HSEsol gives a thin film exposing the (100) face of titanium(IV) oxide (about 12 Å thick) a calculated bandgap energy of 3.2 eV.
PBE+D4 predicts that GaTeCl (Pnnm, No. 58) (remark: doubtful: it includes the strain energy of another functional's geometry) has a ΔH$_{f}$ of -0.8 eV/atom.
Experimentally, PbSe (Fm-3m) has an electron affinity of 4.2 eV. DFT (LDA) gives a nanosheet of lead monoselenide (Cmcm, No. 63) (3 layers) an electron affinity of 3.9 eV.
DFT (LDA) gives Pb substituting for Al in zinc-blende AlP (F-43m) (1 in 16) (remark: doubtful) a total spin moment per cell of 0.923 Bohr magnetons.